Q: What does r²SCAN give for Cr2S3 (R-3c)?
A: The electron effective mass for density of states calculations is 4.5 m_e, the effective density of states at the conduction band edge at 300 K is 2.4e+20 cm^-3, the CB1–CB2 separation within the CBM spin channel is 0.00 eV, the energy offset to the CBM of the other spin channel is 0.33 eV, the effective hole mass is 0.95 m_e and the m*_DOS,h is 0.55 m_e.

Q: What does r²SCAN+rVV10 give for Rb₂TlZnCl₅ (I4/mcm)?
A: The electron effective mass for density of states calculations is 0.59 m_e, the effective density of states at the conduction band edge at 300 K is 1.1e+19 cm^-3, the energy distance from the lowest conduction band to the next is 0.60 eV, the effective hole mass is 1.4 m_e, the m*_DOS,h is 4.4 m_e and the effective DOS N_v (T = 300 K) is 2.3e+20 cm^-3.

Task: estimate the r²SCAN result for RbK2BN2 (I4/mmm).
Answer: electron effective mass for density of states calculations 0.43 m_e, effective density of states at the conduction band edge at 300 K 7.1e+18 cm^-3, energy distance from the lowest conduction band to the next 2.28 eV, effective hole mass 3.3 m_e, m*_DOS,h 8.8 m_e and effective DOS N_v (T = 300 K) 6.5e+20 cm^-3

Q: What does r²SCAN give for Sr₂CmOsO₆ (P2₁/c)?
A: The electron effective mass for density of states calculations is 0.48 m_e, the effective density of states at the conduction band edge at 300 K is 8.4e+18 cm^-3, the CB1–CB2 separation within the CBM spin channel is 0.00 eV, the energy offset to the CBM of the other spin channel is 2.50 eV, the effective hole mass is 2.6 m_e and the m*_DOS,h is 3.0 m_e.

Task: estimate the r²SCAN+U+rVV10 result for FrFe₂Cl₆ (C2).
Answer: electron effective mass for density of states calculations 10 m_e, effective density of states at the conduction band edge at 300 K 8.2e+20 cm^-3, CB1–CB2 separation within the CBM spin channel 0.02 eV, effective hole mass 20 m_e, m*_DOS,h 11 m_e and effective DOS N_v (T = 300 K) 9.6e+20 cm^-3

Task: estimate the r²SCAN+U result for MgFeCrO₄ (P4₁22).
Answer: electron effective mass for density of states calculations 17 m_e, effective density of states at the conduction band edge at 300 K 1.8e+21 cm^-3, CB1–CB2 separation within the CBM spin channel 0.00 eV, energy offset to the CBM of the other spin channel 1.99 eV, effective hole mass 3.2 m_e and m*_DOS,h 2.7 m_e

Task: estimate the r²SCAN+rVV10 result for chalcopyrite InAlAs₂.
Answer: electron effective mass for density of states calculations 0.088 m_e, effective density of states at the conduction band edge at 300 K 6.6e+17 cm^-3, energy distance from the lowest conduction band to the next 0.37 eV, effective hole mass 0.48 m_e, m*_DOS,h 1.1 m_e and effective DOS N_v (T = 300 K) 3e+19 cm^-3

Task: estimate the r²SCAN result for AgCrTiS₄ (P2).
Answer: electron effective mass for density of states calculations 6.0 m_e, effective density of states at the conduction band edge at 300 K 3.7e+20 cm^-3, CB1–CB2 separation within the CBM spin channel 0.00 eV, effective hole mass 0.42 m_e, m*_DOS,h 0.48 m_e and effective DOS N_v (T = 300 K) 8.4e+18 cm^-3